1. monoclinic LaTaO4(100)/cubic GaAs(110) interface: r2SCAN+rVV10 with HSE06 band edges band offset VBM(LaTaO4) − VBM(GaAs) -3.95 eV, band offset CBM(LaTaO4) − CBM(GaAs) -0.259 eV
2. Ti8C5 in R-3m: r2SCAN magnetic moment per atom 0.0 μB per atom
3. CaBe2Ge2-type Ir2YSi2: r2SCAN+rVV10 work of adhesion to sapphire(0001) (r2SCAN+rVV10) 2.82 J/m^2, W_ad/W_coh on α-Al2O3(0001) (r2SCAN+rVV10) 0.67
4. cubic CaSe(100) deposited on tetragonal Cu2HgSiTe4(001): r2SCAN+rVV10 interfacial work of separation 0.606 J/m^2, shortest interfacial contact distance 2.41 Å, dipole potential step across the interface -0.703 eV
5. Cm AlGa3N4(010) [wurtzite (11-20)] on P63mc GaN(11-20): r2SCAN+rVV10 with HSE06 band edges band offset VBM(AlGa3N4) − VBM(GaN) -0.301 eV, band offset CBM(AlGa3N4) − CBM(GaN) 0.232 eV [expt.: the interface of GaN with Al0.25Ga0.75N: conduction band offset = 0.36 eV (in size)]
6. cubic PbS(110) deposited on orthorhombic Ag2SO4(011), coincidence cell 2: r2SCAN+rVV10 interfacial work of separation 1.15 J/m^2, shortest interfacial contact distance 2.52 Å, dipole potential step across the interface -0.943 eV
7. cubic SrTiO3(100)/monoclinic Y2MoO6(100) interface: r2SCAN+rVV10 with HSE06 band edges band offset VBM(SrTiO3) − VBM(Y2MoO6) -0.0463 eV, band offset CBM(SrTiO3) − CBM(Y2MoO6) -0.0420 eV
8. 1L-SrFI/1L-MgPSe3: r2SCAN+rVV10 with HSE06 band edges band offset CBM(SrFI) − CBM(MgPSe3) 1.77 eV
9. cubic Sc4C3(110) deposited on cubic AlAs(110): r2SCAN+rVV10 interfacial work of separation 2.50 J/m^2, shortest interfacial contact distance 1.93 Å, dipole potential step across the interface -2.04 eV
10. orthorhombic Nb5B6(010) deposited on α-Pt2Si(100): r2SCAN+rVV10 interfacial work of separation 4.16 J/m^2, shortest interfacial contact distance 2.59 Å, contact potential difference (CPD) -1.09 eV
11. α-Pt2Si(101) deposited on rhombohedral Ti5Al2C3(0001): r2SCAN+rVV10 interfacial work of separation 4.32 J/m^2, shortest interfacial contact distance 2.46 Å, contact potential difference (CPD) 0.229 eV
12. Ge/Si heterojunction, (001) orientation, at the in-plane lattice constant of Si0.75Ge0.25: HSE06 with spin–orbit coupling band offset CBM(Si) − CBM(Ge) -0.548 eV, band offset VBM(Ge) − VBM(Si) 0.926 eV, calculated energy gap of Ge 0.583 eV, calculated energy gap of Si 0.961 eV [expt.: the interface of Ge with Si (amorphous): conduction band offset = 0.5 eV (Si's edge is the higher, film, a-Si/a-Ge, from optical gaps and measured zero valence offset); the interface of Si with Ge: valence band offset = 0.4 eV (in size, polycrystalline Ge film on n-type and p-type Si)]